cuprite Cu$_2$O, diffusion of interstitial C, q = 0 / HSE06 (remark: In r2SCAN the search met a form with two or more host atoms on other elements' sites, 1.3 eV under the path's top) / 3D migration barrier 2.17 eV
TaCoSr$_2$O$_6$ [Fm$\bar{3}$m], vacant O site (VO), in the growth that favours it most / r2SCAN with HSE06 band edges (remark: further charges may be stable) / formation energy (charge +2, Fermi level at VBM) -2.65 eV / formation energy (charge +1, Fermi level at VBM) -0.78 eV / formation energy (charge 0, Fermi level at VBM) 2.30 eV
SrRh2O4 [Pmmn], (001) surface, ending in half a plane of Rh over Sr, from the bulk band edges / r2SCAN / electron affinity (EA) 2.47 eV
(111)-oriented SnCdCu$_2$Te$_2$Se$_2$ surface [Fmm2], half a layer of Se termination above Cu / r2SCAN+rVV10 / work function φ 5.44 eV
(001)-oriented CuAg$_2$AsS$_4$ surface [I$\bar{4}$], Cu (out of AgCu) termination above 2 S, from the bulk band edges / r2SCAN / ionization energy 5.37 eV
Ba5Ti2N6 [P-1], (100) surface, ending in Ba over Ba, from the bulk band edges / r2SCAN / electron affinity (EA) -0.02 eV
(11$\bar{2}$0)-oriented AlMnSm$_3$S$_7$ surface [P6$_3$], half a layer of S termination above S (out of SmS$_2$), Sm, SmS (out of SmS$_2$), half a layer of S and Sm, from the bulk band edges / HSE06 (remark: 4f levels left out) / electron affinity (EA) 3.71 eV
(110)-oriented GaCuSiSe$_4$ surface [I$\bar{4}$], half a layer of SiSe$_2$ termination above CuGaSe$_2$, from the bulk band edges / HSE06 / ionization energy 6.51 eV